Calculated properties

HfGa2Cd3O8 (Cm, no. 8), neutral V_O center (site 2 of 8), 28-atom cell | HSE12 | calculated HOMO-LUMO energy gap ΔE_HL 1.278 eV
BiSrSe2F, Ge_Bi center in a sheet, 1 in 4 | DFT (LDA) | calculated HOMO-LUMO energy gap ΔE_HL 0.000 eV
Al2GaSc3N6 (P-3m1, no. 164), neutral V_Sc center (site 2 of 2), 48-atom cell | DD-r2SCANH | calculated HOMO-LUMO energy gap ΔE_HL 0.000 eV | net μ_spin per cell 1 Bohr magnetons | maximum local spin moment 0.198 Bohr magnetons
ordered Ge0.875Si0.125 (Pm, no. 6), neutral V_Ge center (site 4 of 7), 32-atom cell | DFT (r2SCAN) | calculated HOMO-LUMO energy gap ΔE_HL 0.000 eV
HfSe5 (Cmcm) | HSE06+D3(BJ) | calculated HOMO-LUMO energy gap ΔE_HL 0.030 eV
ordered Ge0.125Si0.875 (Pmn2_1, no. 31), neutral Si_i center, 32-atom cell | r2SCANh (remark: doubtful) | calculated HOMO-LUMO energy gap ΔE_HL 0.102 eV
WNiO4 (P2/c, no. 13), Al_W center, 12.5% Al | DFT-PBEsol (remark: not the ground state) | calculated HOMO-LUMO energy gap ΔE_HL 0.000 eV
Mo4S5Se2Te, Cl_Se center (site 2 of 2) in a sheet, 1 in 8 | DFT (r2SCAN) | calculated HOMO-LUMO energy gap ΔE_HL 0.454 eV
Si2C3 (Cm), F substituting for C (site 6 of 6), 1 in 30 | DFT-PBEsol | calculated HOMO-LUMO energy gap ΔE_HL 0.000 eV
NiRb2As2 (Cmcm, no. 63), neutral V_Rb center (16-fold site), 30-atom cell | r2SCAN0 | calculated HOMO-LUMO energy gap ΔE_HL 2.115 eV | net μ_spin per cell 1 Bohr magnetons | maximum local spin moment 0.727 Bohr magnetons
MnS (I-4m2), Fe substituting for Mn, 1 in 16 | hybrid DFT (HSE06) | calculated HOMO-LUMO energy gap ΔE_HL 3.212 eV | net μ_spin per cell 1 Bohr magnetons | maximum local spin moment 4.440 Bohr magnetons
NbAs (I41md), Cd substituting for Nb, 1 in 18 | rev-vdW-DF2 | calculated HOMO-LUMO energy gap ΔE_HL 0.000 eV
FeC6N6H8O2 (C2/m, no. 12), F_O center, 1 in 4 | HISS | calculated HOMO-LUMO energy gap ΔE_HL 1.171 eV | net μ_spin per cell 7 Bohr magnetons | maximum local spin moment 3.641 Bohr magnetons
Sn3Ge2Si7 (Pm, no. 6) | DFT-PBEsol | calculated HOMO-LUMO energy gap ΔE_HL 0.146 eV
In3Ga4AsSb6 (Cm) | vdW-DF3-opt2 | calculated HOMO-LUMO energy gap ΔE_HL 0.000 eV
stannite-type SnZnCu2Se4, Co_Cu center, 1 in 8 | DFT-PBEsol (remark: doubtful: the moment doesn't fit the electron count, so bands are partly filled on this k-mesh) | calculated HOMO-LUMO energy gap ΔE_HL 0.000 eV
Ag3Cu3P2S8 (P1), Pb substituting for Ag (site 3 of 3), 1 in 6 | PBE0 | calculated HOMO-LUMO energy gap ΔE_HL 1.502 eV | net μ_spin per cell 1 Bohr magnetons | maximum local spin moment 0.204 Bohr magnetons
alpha-Si3N4, Re_Si center (site 1 of 2), 1 in 12 | vdW-DF | calculated HOMO-LUMO energy gap ΔE_HL 0.209 eV
Y2CS (R-3m), P substituting for C, 1 in 7 | MS-PBEl | calculated HOMO-LUMO energy gap ΔE_HL 0.000 eV
MnLiPO4 (Cmcm, no. 63), Fe_Mn center, 1 in 4 | DD-RSH-CAM (remark: not the ground state) | calculated HOMO-LUMO energy gap ΔE_HL 6.736 eV | net μ_spin per cell 19 Bohr magnetons | maximum local spin moment 4.494 Bohr magnetons
Ga3InAsSb3 (Pmm2, no. 25), neutral As_Sb center (site 3 of 3), 32-atom cell | HSEsol | calculated HOMO-LUMO energy gap ΔE_HL 0.177 eV
stannite HgCu2GeS4, Mo_Hg center, 1 in 4 | r2SCAN+D3(BJ) (remark: doubtful: the moment doesn't fit the electron count, so bands are partly filled on this k-mesh) | calculated HOMO-LUMO energy gap ΔE_HL 0.000 eV
SnPb3Se4 (I4/mmm, no. 139), neutral H_i center, 32-atom cell | hybrid DFT (HSE06) | calculated HOMO-LUMO energy gap ΔE_HL 0.000 eV
HgCdSTe (Pm, no. 6), neutral Hg_Cd center (next to 2 S and 2 Te), 24-atom cell | r2SCAN-L | calculated HOMO-LUMO energy gap ΔE_HL 0.000 eV